* GeSSe [P3m1], nanosheet, 2 layers: r²SCAN+D3(BJ) (remark: doubtful) EA 5.53 eV
* TiNb2MoN4 [P-6m2], Bi_Mo center, 1 in 4: r2SCAN meta-GGA a 2.945 angstrom, c 11.46 angstrom, mean dopant–neighbour distance over the 6 closest atoms 2.385 angstrom, atomic volume change ΔΩ/Ω_0 3.951 %
* ordered Ga0.5Al0.5Bi [P1], Sb_Bi center (site 6 of 6), 1 in 12: r2SCAN meta-GGA substitutional energy -0.48 eV
* 3C-SiC, In_Si center, 1 in 27: HSE03 (remark: doubtful) total spin moment m_s of the cell 0.250 μ_B, max. atomic spin moment m_s 0.025 μ_B
* TiTaN2 [P-3m1], (10-10) surface, 10.2 Å film: DFT (PBE) surface energy 1.83 J m-2
* Fe8Co4NiPd3 [Pmm2]: DFT (PBEsol) magnetic moment per atom 1.80 Bohr magnetons per atom
* Ga4NAs3 [Cm], Ge substituting for As (site 2 of 3), 16.7% Ge: r2SCAN meta-GGA D(E) averaged from about 0.4 eV below to about 0.4 eV above E_F 0.147 states/eV per atom
* Mg2CdC3N6 [C2/m]: rVV10 (remark: doubtful: it includes the strain energy of another functional's geometry) E_form -0.51 eV per atom
* quartz (SiO2) [P3121], (0001) surface plane, 7.3 Å film: DFT (PBE) EA 4.52 eV [observed: SiO2 (amorphous): electron affinity 0.9 eV (300 K, approximate)]
* In2GaAl2Sb5 [Cm]: PET-OMat-S (machine-learned potential) longitudinal wave velocity of the polycrystalline aggregate 3.878 km/s, speed of sound (shear waves, polycrystal) 2.177 km/s, Debye temperature (elastic) 225.9 K
* Cu3Sn [Pmmn]: DFT-LDA D(E) averaged from about 0.2 eV below to about 0.2 eV above E_F 0.279 states/eV per atom
* Ta2W2Se7Te [P3m1], Br_Se center (site 5 of 7), 1 in 21: PBE+D3(BJ) a 3.381 angstrom, c 25.42 angstrom, mean dopant–neighbour distance over the 3 closest atoms 2.631 angstrom, atomic volume change ΔΩ/Ω_0 -0.561 %
* HfV2H4 [I41/a]: PET-MAD-S 1.6 (machine-learned potential) E_form -0.29 eV per atom
* ZrNbN2 [P-6m2], B_i⁰ center, 36-atom cell: DFT (PBE) maximum host-atom displacement 1.491 angstrom
* (110)-oriented YScAs2 surface [P4/mmm], 8.4 Å film: DFT (PBEsol) work function φ 3.95 eV
* (11-20)-oriented ordered Sn0.25Si0.75C surface [P3m1], 8.0 Å film: HSE06 hybrid DFT computed minimum direct band gap 1.331 eV
* (010)-oriented Cd3HgZnTe5 surface [Cm], 6.8 Å film: DFT (PBE) EA 3.63 eV
* SnSb2Te4 [R-3m], sheet, 2 layers: HSE06 hybrid DFT ionization energy 4.84 eV
* Mo2S3Te [Cm], sheet, 2 layers: r²SCAN+D3(BJ) ionization energy 5.28 eV
* (010)-oriented ordered Sc0.75Al0.25N surface [P21/m], 6.2 Å film: PET-MAD-S 1.6 (machine-learned potential) surface energy 2.68 J m-2
* ZnCl2 [R-3m], nanosheet, 4 layers: HSE06@PBE computed VBM–CBM gap 5.78 eV
* NaCl, V_Na⁰ center, 32-atom cell, Na-rich: DFT (PBE) defect formation enthalpy ΔH_f 4.91 eV
* (001)-oriented alpha-Sn surface [Fd-3m], 6.6 Å film, hydrogen-capped: DFT (PBE) surface energy γ relative to the bulk crystal and gas-phase H2 0.635 J m-2
* Pd5InP [P4/mmm], As_P center, 16.7% As: r2SCAN meta-GGA D(E) averaged from about 0.4 eV below to about 0.4 eV above E_F 0.200 states/eV per atom
* (100)-oriented Pt2CuAl6 surface [I4/mmm], 4.2 Å film: DFT (PBE) surface energy 1.32 J m-2
* (010)-oriented MgCu2O3 surface [Pmmn], 9.5 Å film: DFT (PBEsol) work function φ 5.53 eV
* WSiC2 [P63mc], neutral W-on-Si antisite, 32-atom cell: DFT (PBEsol) D(E) averaged from about 0.4 eV below to about 0.4 eV above E_F 0.416 states/eV per atom
* (010)-oriented Ti2HfCN2 surface [Imm2], 8.7 Å film: r2SCAN meta-GGA surface energy 1.57 J m-2
* (110)-oriented rocksalt TaC surface [Fm-3m], 6.3 Å film: DFT (PBE) D(E) averaged from about 0.2 eV below to about 0.2 eV above E_F 0.408 states/eV per atom
* MnSnCl6 [R3]: rev-vdW-DF2 max. atomic spin moment m_s 4.395 μ_B
* CdCl2-type CoCl2, nanosheet, 1 layer: DFT (PBE) EA 5.84 eV
* (0001)-oriented Sc2O3 surface [P-3m1], 16.6 Å film: DFT (PBEsol) surface energy 0.61 J m-2